WTa3S7Se (P3m1) | GGA-PBE (remark: doubtful: it includes the strain energy of another functional's geometry) | formation energy -1.01 eV per atom
cubic ZnTe (F4̄3m, no. 216) | LDA | formation energy -0.39 eV per atom; vs experiment: formation enthalpy -30 kcal/mol (298 K)
rhombohedral YCsF₄ (R3̄m, no. 166) | r²SCAN (remark: doubtful: it includes the strain energy of another functional's geometry) | formation energy -3.95 eV per atom
rhombohedral TlErSe₂ (R3̄m, no. 166) | GGA-PBEsol | formation energy -1.29 eV per atom
orthorhombic Ge₂ZrTiO₆ (Pmm2, no. 25) | r²SCAN (remark: doubtful: it includes the strain energy of another functional's geometry) | formation energy -2.39 eV per atom
orthorhombic CoIr₃O₆ (Cmmm, no. 65) | PBE+U | formation energy -1.08 eV per atom
tetragonal NbTaLi₂O₆ (P4/m, no. 83) | PW91 (remark: doubtful: it includes the strain energy of another functional's geometry) | formation energy -2.61 eV per atom
KNaTiF6 (F-43m) | GGA-PBEsol (remark: doubtful: it includes the strain energy of another functional's geometry) | formation energy -3.24 eV per atom
rhombohedral ordered Mg₀.₂Zn₀.₈O (R3m, no. 160) | r²SCAN (remark: doubtful: it includes the strain energy of another functional's geometry) | formation energy -1.87 eV per atom
orthorhombic Sn₄Ni (Ccce, no. 68) | PET-OMat-S (machine-learned potential) | formation energy -0.11 eV per atom
rock-salt CsBr (Fm3̄m, no. 225) | GGA-PBE | formation energy -1.89 eV per atom; vs experiment: CsBr (CsCl type, Pm-3m): formation enthalpy -406 kJ/mol
orthorhombic Zr₂LaNaO₆ (Pmma, no. 51), Pmma ordering, 33% unlike pairs | WC (remark: doubtful: it includes the strain energy of another functional's geometry) | formation energy -3.37 eV per atom